First-principles data

Crystal, Symmetry, System, Method, Average screening contribution to the Ga 2p3/2 shift [eV]
gallium(II) selenide, P-6m2, element: Ga, r²SCAN, 0.89